BEEF-vdW predicts that Hf substituting for W (site 1 of 2) in TaW2MoP4 (P3m1) (1 in 8) has an electronic DOS in a window of about ±0.4 eV centered on the Fermi energy of 0.396 states/eV per atom. HSE03 predicts that a neutral vacancy on the tungsten sublattice (next to 7 Ta and 1 W) in orthorhombic Ta13 W3 (Amm2) (periodic cell with 32 atoms) has an electronic DOS in a window of about ±0.4 eV centered on the Fermi energy of 0.987 states/eV per atom. WC predicts that a (100) slab of Co2 Ni5 Pd2 (~10 Å thick, indexed on the ordered crystal's axes, outermost Co replaced by Pt) has an E$_{vac}$ − E$_{F}$ of 4.82 eV. r2SCAN predicts that monoclinic Cr2 V3 W6 (C2/m) has a shortest nearest-neighbor distance of 2.406 Å. LDA gives the cubic Al1 Co1 Nb1 Ni1(1 1 0) surface (F$\bar{4}$3m) (film 10.4 angstroms in thickness) (remark: doubtful: it includes the strain energy of another functional's geometry) a specific surface energy of 2.24 J/m^2. HISS gives a substitutional gold impurity at the silver site in tetragonal Ag1 Ca2 Ni3 Sb4 (P$\bar{4}$m2) (1/4 substitution) an electronic DOS in a window of about ±0.4 eV centered on the Fermi energy of 0.336 states/eV per atom. PBEsol gives a neutral gallium self-interstitial in rhombohedral Cr3 Ga1 Se8 Zn2 (R$\bar{3}$m) (vs. pure elements, 28 atoms/cell) (remark: not the ground state) a defect formation enthalpy ΔH$_{f}$ of 1.44 eV. PBEsol predicts that a substitutional mercury impurity at the aluminum site in tetragonal manganese aluminum (P4/mmm) (1/16 substitution) has a substitution energy E$_{sub}$ of 1.65 eV. Experiment gives Zr (α (hcp), P63/mmc) a mean surface energy of 1.9 J/m². HISS gives the (110) surface of Zr (Fm-3m) (11.0 Å film) (remark: doubtful: it includes the strain energy of another functional's geometry) a specific surface energy of 1.77 J/m^2. PBEsol gives the cubic Ba1 Bi1 Hg1 Rb1(1 1 0) surface (F$\bar{4}$3m) (film 5.9 angstroms in thickness) a calculated minimum vertical band gap of 1.053 eV. r2SCAN predicts that Sb substituting for C in AcCN2F (P21/m) (1 in 6) has a substitution energy E$_{sub}$ of 5.01 eV. PBE0 predicts that rhombohedral H6 K2 O6 Pb1 (R$\bar{3}$) has a calculated largest spacing between adjacent energy levels near the Fermi level of 4.611 eV and a calculated highest occupied to lowest unoccupied eigenvalue gap of 4.611 eV. HSE06 predicts that the tetragonal Au1 Cl6 Cu1 Rb2(1 0 0) surface (I4/mmm) (film 10.5 angstroms in thickness) has a VBM depth below vacuum of 6.55 eV. HSE06 predicts that the tetragonal Ag1 Al1 Hg2 S4(1 0 0) surface (I$\bar{4}$2m) (film 14.4 angstroms in thickness) has a calculated minimum vertical band gap of 2.110 eV. r2SCAN gives the rhombohedral Hf2 S3(11$\bar{2}$0) surface (R$\bar{3}$) (film 6.1 angstroms in thickness) an electronic DOS in a window of about ±0.2 eV centered on the Fermi energy of 0.510 states/eV per atom. vdW-DF3-opt2 gives ScSbO4 (P21/c) a volume per atom of 12.1 Å³ per atom. WC predicts that the (100) surface of Sc4AsS3 (I4/mmm) (5.2 Å film) (remark: doubtful: it includes the strain energy of another functional's geometry) has a specific surface energy of 0.71 J/m^2. In experiments on Tm (phase not stated), the ordered moment is 7 μB (for Tm, 4.2 K, neutron diffraction). PBEsol predicts that cubic thulium (Fm$\bar{3}$m) has an electronic DOS in a window of about ±0.2 eV centered on the Fermi energy of 10.21 states/eV per atom, an avg. Fermi velocity v$_{F}$ of 0.440 10⁵ m/s, a spin polarisation in the vicinity of the Fermi level of -91.90 % and a maximum atom-resolved spin moment of 1.121 Bohr magnetons. HSE06 predicts that the tetragonal Ag1 Cu9(1 1 0) surface (P4/mmm) (film 5.5 angstroms in thickness) (remark: doubtful: it includes the strain energy of another functional's geometry) has a specific surface energy of 1.27 J/m^2. HSE06 predicts that the monoclinic N2 O1 Zr8(0 1 0) surface (C2/m) (film 7.6 angstroms in thickness) has an electronic DOS in a window of about ±0.2 eV centered on the Fermi energy of 0.474 states/eV per atom. r2SCAN gives a substitutional indium impurity at the cadmium site (site 2 of 2) in triclinic Cd2 Hg4 Mg1 Te7 (P1) (1/4 substitution) (remark: doubtful) a substitution energy E$_{sub}$ of 0.70 eV. HSE12 gives the (100) surface of SrCo2Ga5 (Immm) (4.0 Å film) an electronic DOS in a window of about ±0.2 eV centered on the Fermi energy of 0.315 states/eV per atom. r2SCAN gives neutral antisite arsenic on the cadmium sublattice in tetragonal As2 Cd1 Cs2 Sr1 (P$\bar{4}$m2) (vs. pure elements, 48 atoms/cell) a defect formation enthalpy ΔH$_{f}$ of 1.15 eV. HSE06 gives the monoclinic Ba2 N3 Ta1(0 0 1) surface (C2/c) (film 6.6 angstroms in thickness) a calculated minimum vertical band gap of 2.525 eV.